DFT results

Q: What does r²SCAN+rVV10 give for Ti substituting for Co at the Si-terminated CoSi2(111)/bilayer graphene coincidence interface (1 solute atom/1.10 nm², supercell matching 3:7 surface cells, rotation θ = 10.9°, ε(graphene) = 0.1%, 0.1%) (remark: not checked against measurements; an idealized interface, with no sites tried inside the graphene; a lower, rearranged form isn't counted)?
A: The free-surface segregation energy from its most stable form, off the lattice sites beside an empty Co site, in bulk CoSi2 (negative if bound) (solute on the CoSi2 fracture surface) is -0.29 eV.

Q: What does HSE give for an N dangling bond (backed by three Ga) with added F near the interface of HfO2 on GaN(0001) (1.2 Å into the GaN from interface 2, the N face, (000-1), of GaN against HfO2) (remark: one site in one model; shallow levels aren't counted; a lower structure may be missing; the passivant also bonds to other atoms; the passivant doesn't stay bonded at the defect; the defect moves or rebonds away from this site; its depth differs with its charge)?
A: The most stable defect charge state with the Fermi energy at the valence-band maximum of GaN is 0.00 e and the stable charge state at the CBM of GaN is -2 e.

Task: estimate the rev-vdW-DF2 result for the surface reaction ScBr3(ads) → ScBr2(ads) + Br(ads) on Al/Sc-terminated Al3Sc(111) initially covered with CH3CH(CH2)CH3 at 3.4 per nm² (cell cross-section 1.16 nm^2) (remark: this method missed its lab check on clean surfaces' barriers; the barrier may be too high, as the path starts above the reactants' lowest state; the saddle has no imaginary mode on a rigid slab; the layer rearranges into a higher form than its reference, and a lower one may exist; any barrier to entering the layer is left out).
Answer: apparent activation energy relative to the gas-phase reactant -0.83 eV

Q: What does rev-vdW-DF2 give for the band of the antisymmetric deformation of GeH3 bonded to Ge (2 modes per cell) at the reacting site after the step Ge2H6(g) → Ge2H5* + H* (at the two atoms of one dimer (bare Ge and bare Ge)) on (2×1) Si(001) with H termination everywhere else (supercell cross-section 2.4 nm²) (remark: the product may have lower forms)?
A: The intensity-weighted mean harmonic frequency is 847 1/cm.

Task: estimate the r²SCAN+rVV10 result for a free-standing (001) film of 6 cation layers cut from monoclinic (P21/c) ZrO2 (2×1 cell, bare, doped with 2 Dy for Zr and 1 O vacancy per 54 Å² cell, dopants in the middle layers) (remark: not checked against measurements; includes the doped film's leaving its phase).
Answer: incorporation energy per Dy dopant from C-type Dy2O3, with monoclinic ZrO2 as by-product 0.137 eV per Dy and absolute change in vacuum-level offset upon doping 0.04 eV

Q: What does r²SCAN ΔSCF on r²SCAN+rVV10 geometries give for an In atom (bonded to 3 C, and to N of the surface) of intact adsorbed InMe3 on bare, distorted (100) surface of cubic TaN (adsorbed at a surface density of 0.65 × 10¹⁴ per cm²) (remark: not checked against measurements; the thin slab distorts; the surface is metastable, as it has a lower form; the slab is probably too thin, so it may be 0.4 eV off; at best metastable, as a reacted form is lower)?
A: The work-function-corrected In 3d5/2 core-level shift relative to In bonded to 3 C in gaseous InMe3 (adsorbate-free surface Φ added) is -2.03 eV, the initial-state part of the In 3d5/2 shift (relative to In bonded to 3 C in gaseous InMe3, after adding the adsorbate-free surface's work function) is 0.33 eV and the final-state (screening) part of the In 3d5/2 shift (relative to In bonded to 3 C in gaseous InMe3, after adding the adsorbate-free surface's work function) is -2.36 eV.

Q: What does HSE06+rVV10 on r²SCAN+rVV10 geometries give for Mn on free-standing pristine 1L 1H-WSe2 under +2% biaxial strain (tensile) (remark: the same calculation in r2SCAN+rVV10 missed its lab check)?
A: The −ΔE_ads at the most stable site, relative to the free atom is -0.05 eV and the E_TS − E_free atom for penetration through the sheet is 0.81 eV.

Task: estimate the optB88-vdW//rev-vdW-DF2 result for the reaction MoCl4* + Al* → MoCl3* + AlCl* on Mo(110) precovered with 14.3 Al per nm² (1.12 nm² cell) (remark: the same calculation in rev-vdW-DF2 missed its lab check on clean surfaces' barriers; it may split as it lands; the barrier may be too low, as DFT didn't follow the whole path).
Answer: E_a relative to separately adsorbed reactants 0.62 eV

Q: What does HSE06 on r²SCAN geometries give for an In atom (bonded to 5 O; 3.99 Å from the defect) at an O vacancy (charge 0; the missing O was bonded to 2 Ga and 1 Zn; nearest metals Ga at 1.5 Å, Zn at 1.8 Å, In at 2.5 Å, Ga at 3.0 Å and Zn at 3.2 Å) in a-InGaZnO (In:Ga:Zn = 2:3:1) (remark: such values missed their lab check, which had only other elements; a learned potential made the glass)?
A: The ¹¹⁵In C_Q is -374 MHz.

Q: What does HSE06 ΔSCF on r²SCAN+rVV10 geometries give for a C atom (in C4H11O3Si; bonded to 2 H, O and C; one of 2 alike) of the adsorbed product of the step O-Si(OEt)3* + H2O → O-Si(OH)(OEt)2* + EtOH (earlier: Si(OEt)4 binds at O-H and loses OEt as EtOH) on hydroxylated monoclinic HfO2(-111), with 2.3 terminal OH and 2.3 bridging OH per nm² (coverage 0.76 per nm²) (remark: not checked against measurements; the product may have lower forms)?
A: The core-level C 1s binding-energy shift relative to C bonded to 2 H, O and C in gaseous Si(OEt)4 is -0.76 eV.

Task: estimate the LAK on r²SCAN geometries result for an O atom (bonded to 3 Ga; 3.15 Å from the defect) at interstitial H (charge -1; as a hydroxyl; nearest metals Ga at 2.4 Å, Ga at 2.4 Å, Ga at 2.9 Å, Ga at 3.3 Å and Ga at 3.4 Å) in amorphous-phase Ga2O3 (remark: such values missed their lab check; a learned potential made the glass; metals trap two of the electrons; includes a lasting rearrangement of the glass).
Answer: ¹⁷O QCC (C_Q) 5.31 MHz

Q: What does r²SCAN+rVV10 give for the band of the O-H stretch of weakly hydrogen-bonded OH bonded to Si (the lower in wavenumber of 2 such; one mode per cell) at the reacting site before the step O-SiMe3* + HfCl4 → O-HfCl3* + SiMe3Cl (earlier: SiMe3(NMe2) binds at O-H and loses NMe2 as HNMe2) on α-cristobalite SiO2(101) with 4.9 single silanols per nm² (1.6 nm² cell) (remark: such values missed their lab check in r2SCAN+rVV10; rough for a hydrogen-bonded group)?
A: The 0→1 transition wavenumber (Morse oscillator estimate) is 3499 1/cm.

Task: estimate the harmonic transition-state theory on r²SCAN+rVV10//rev-vdW-DF2 result for SiH3N(CH3)2(ads) → N(CH3)2(ads) + SiH3(ads) on NbSi2(10-12) (Si termination, I precoverage 5.2 nm⁻²) (cell cross-section 1.53 nm^2) (remark: the same calculation in rev-vdW-DF2 missed its lab check on clean surfaces' barriers; the layer rearranges into a higher form than its reference, and a lower one may exist; may be too fast, as any rise to the separated fragments isn't counted; further bonds break past the saddle).
Answer: log10 of the reactive sticking coefficient at 300 °C, neglecting site blocking by the layer -13.9

Q: What does rev-vdW-DF2 give for AlBr(N(CH3)2)2(ads) on Al-terminated ZrAl3(110) in the D0₂₃ structure (remark: this method missed its lab check)?
A: The E_ads (negative if bound) is -3.04 eV and the formation energy relative to Al(s), HBr(g), CH4(g), NH3(g) and H2(g) is -0.85 eV.

Task: estimate the RPBE//rev-vdW-DF2 result for AlH(CH3)2* → Al(CH3)2* + H* on Al-precovered Al/Ir-terminated IrAl(110) (3.9 Al/nm²) (cell cross-section 1.02 nm^2) (remark: the clean surface was searched harder than the layer; no saddle was found on the path; the clean surface's value is doubtful).
Answer: difference in the proposed energy profile's maximum, precovered minus clean surface, with the gas phase as energy zero 0.49 eV

Q: What does r²SCAN give for C on Se's site in Zn4SeS3 [P-43m] (an ordered alloy) (remark: the spin is unsure)?
A: The m_loc(C), q = +3, PAW-sphere projection is 0.40 μB, the m_loc(C), q = +2, PAW-sphere projection is 0.53 μB, the m_loc(C), q = 0, PAW-sphere projection is 0.63 μB and the m_loc(C), q = -1, PAW-sphere projection is 0.32 μB.

Task: estimate the BEEF-vdW on rev-vdW-DF2 geometries result for an ordered monolayer of the thiol C6H6S (R-SH → RS* + H*, R = phenyl, H* on a surface anion) on adsorbate-free rutile-type TiO2(110) (remark: not checked against measurements; sensitive to the slab's thickness; a small difference, which magnifies errors; at one density or more, not every molecule is bonded to the surface; at one density or more, protons moved, so the layer isn't quite the equation's product).
Answer: reaction energy ΔE_r per molecule inserted into the monolayer (from 3.49 to 5.23 molecules/nm², negative if downhill) -0.6 eV

Task: estimate the r²SCAN result for Si2N2O [Cmc21] (sinoite structure, axes c < b < a, in tension along [100], other stresses relaxed).
Answer: lateral strain in the [010] direction at 15% elongation -5.1 %, lateral strain in the [010] direction at 17.5% elongation -5.9 %, lateral strain in the [010] direction at 20% elongation -6.8 %, lateral strain in the [010] direction at 22.5% elongation -7.5 %, lateral strain in the [010] direction at 25% elongation -8.4 % and lateral strain in the [010] direction at 27.5% elongation -9.1 %

Q: What does HSE give for interstitial C near the interface of nitrided SiO2 on 4H-SiC(11-20) (2.3 Å into the 4H-SiC from interface 2, bonded to 1 C + 1 N + 1 Si at charge +2, bonded to 4 Si at charge -1, Fermi level at the VBM of 4H-SiC, against graphite) (remark: one site in one model; the defect moves or rebonds away from this site; not checked against measurements)?
A: The E^f (q = +1) is 3.20 eV and the E^f (q = 0) is 4.29 eV.

Q: What does r²SCAN+rVV10 give for the band of the symmetric N-C stretch of CH3 bonded to N (one mode per cell) at the reacting site after the step SiMe3(NMe2) → SiMe3* + NMe2* on bare Au(111) (1.2 nm² cell) (remark: not checked against measurements; the real surface's full reconstruction is left out; the product may have lower forms)?
A: The out-of-plane IR intensity per cell is 14 km/mol.

Task: estimate the r²SCAN result for an O atom (bonded to 1 In, 1 Ga and 1 Zn; to 1 In, 1 Ga and 2 Zn without the defect; 3.83 Å from the defect) at interstitial H (charge +1; as a hydroxyl; nearest metals Ga at 2.5 Å, Ga at 2.5 Å, In at 2.8 Å, In at 2.8 Å and Ga at 3.2 Å) in amorphous InGaZnO4 (remark: such values missed their lab check; a learned potential made the glass; includes a lasting rearrangement of the glass).
Answer: ¹⁷O QCC (C_Q) 4.62 MHz and EFG tensor asymmetry 0.78

Task: estimate the rev-vdW-DF2 result for AlH2(N(CH3)2) adsorbed on Al/Cu-terminated θ-CuAl2(101) (remark: this method missed its lab check).
Answer: E_ads (negative if bound) -1.99 eV and E_f (vs. Al(s), CH4(g), NH3(g), H2(g)) 0.38 eV

Q: What does r²SCAN+rVV10//rev-vdW-DF2 give for the formation of Rh(CO)2* and Cl* from RhCl(CO)2* on the Al/Rh-terminated RhAl(110) slab with H preadsorbed at an areal density of 11.9 nm⁻² (cell cross-section 1.01 nm^2) (remark: the same calculation in rev-vdW-DF2 missed its lab check on clean surfaces' barriers; the barrier may be too high, as the path starts above the reactants' lowest state; the saddle has no imaginary mode on a rigid slab; the clean surface's value is doubtful)?
A: The transition-state destabilization relative to the clean surface, both energies referenced to the gas (positive = less stable) is 1.07 eV.

Q: What does r²SCAN + transition-state theory with a kT/h prefactor give for an O vacancy in the interface region of SiO2 on relaxed Si0.25Ge0.75(001) (0.1 Å into the Si0.25Ge0.75 from interface 1, total charge 0, reaction: Si-Si + HF → Si-F + H-Si) (remark: one path at one site in one model; an end point may not be fully relaxed; the path dips below its start; not checked against measurements)?
A: The log10(k_f/s⁻¹) with zero-point energy correction at 125 °C is -7.1 and the log10(k_f/s⁻¹) with zero-point energy correction at 400 °C is 1.3.

Q: What does LAK on r²SCAN geometries give for a Zn atom (bonded to 4 O; 3.20 Å from the defect) at two interstitial H from a split H2 (charge 0; as one H on metal and a hydroxyl; the metals nearest to either H are Zn at 1.7 Å, Zn at 1.8 Å, Ga at 2.3 Å, Zn at 2.5 Å and In at 2.7 Å) in amorphous In-Ga-Zn oxide (In:Ga:Zn = 1:3:6) (remark: such values missed their lab check; a learned potential made the glass; the sign means little, as η is near 1)?
A: The ⁶⁷Zn quadrupole coupling C_Q (eQV_zz/h) is -14.7 MHz.

Q: What does r²SCAN+rVV10 give for a 4-atom Fe cluster on TiN(111), with a full layer of NH in the places of the next N (lowest flat-lying form) (remark: an idealized termination)?
A: The minimum intra-cluster Fe-Fe bond length is 2.53 Å, the shortest adsorbate–N(surface) distance is 1.86 Å, the total Bader charge of the cluster is 2.46 e, the total Hirshfeld spin moment of the cluster is 1.3 μB and the cluster–substrate binding energy excluding the relaxation of the detached cluster (positive = bound) is 7.00 eV.

Q: What does r²SCAN+rVV10 give for an S atom (bonded to 3 Ru of the surface) of adsorbed atomic S on (2×2)-O_hcp/Ru(0001) at θ_O = 0.25 (adsorbed at a surface density of 0.99 × 10¹⁴ per cm²)?
A: The length of the S-Ru bond to the substrate is 2.31 Å and the Δz above the uppermost heavy atom of the adsorbate-free surface is 0.7 Å.

Q: What does r²SCAN on r²SCAN+rVV10 geometries give for a surface Si atom (bonded to 3 Si and 4 Ti, and to C of the adsorbate; level with the adsorbate-free surface's top heavy atom) beside intact adsorbed HCHO on bare C54-TiSi2(001) (coverage 0.64 per nm²) (remark: the thin slab distorts; the surface is metastable, as it has a lower form)?
A: The Bader atomic charge q(Si) in the electronic ground state is 0.13 e and the q_Bader(Si) with the core hole (hole charge included) is -0.58 e.

Q: What does r²SCAN+rVV10 + harmonic transition-state theory on rescaled rev-vdW-DF2 geometries and vibrations give for outward migration of carbon at W(100) (θ_C = 1.2 nm⁻², IS: lowest subsurface minimum at depth ≤ 2.15 Å, FS: lowest on-surface minimum) (remark: the same calculation in rev-vdW-DF2 missed its lab check)?
A: The log₁₀[k(200 °C)/s⁻¹] is 5.7, the log₁₀[k(300 °C)/s⁻¹] is 7.0 and the log₁₀[k(400 °C)/s⁻¹] is 8.0.

Task: estimate the r²SCAN result for heavily doped InSb (F-43m) with 3.12% substitution of Sb by C ([C] = 4.5×10²⁰ cm⁻³) (regular array of uncharged dopant atoms, r2SCAN+rVV10-optimized cell of the undoped host, spin-orbit effects omitted) (remark: not checked against measurements; the doped cell's gap is inverted).
Answer: cell volume times rms matrix element of the dopant potential between valence states separated by 0.48 Å⁻¹ and lying 0.25 eV from the band edge 86 eV Å³

Task: estimate the r²SCAN result for an O atom (bonded to 1 Ga and 3 Zn; 3.04 Å from the defect) at an O vacancy with one H 2.1 Å away (charge -1; as H on metal; the missing O was bonded to 1 Ga and 2 Zn; the metals nearest to the vacant site are Ga at 1.4 Å, Zn at 1.7 Å, Zn at 1.7 Å, Zn at 2.9 Å and Ga at 3.2 Å) in amorphous Ga-Zn oxide (Ga:Zn = 1:5) (remark: not checked against measurements; a learned potential made the glass; metals trap two of the electrons, and in HSE06 such forms are almost never as stable as charge +1; without the cell's charged background, about 0.2 eV higher per unit of positive charge; with the core hole its sign may differ).
Answer: O 1s binding energy shift without final-state effects, relative to the O average in the defect-free film 0.17 eV and initial-state O 1s core-level shift (CLS) from the same atom's binding energy in the pristine structure -0.17 eV

Task: estimate the PBEsol on HSE06 geometries result for the Ti_Hf–Si_Hf pair in HfSiO4 (hafnium silicate) [I41/amd] (charge -1, spin 1/2, about Cs symmetry, nucleus: Hf with 8 O at 2.13 to 2.33 Å, 3.47 Å from the atom with the most spin) (remark: hardly checked against measurements for such a metal; the isotropic part lacks core polarization).
Answer: isotropic hyperfine coupling constant of ¹⁷⁷Hf 16.4 MHz and ¹⁷⁷Hf dipolar HFC A_dip (A∥ = A_iso + 2A_dip) 0.55 MHz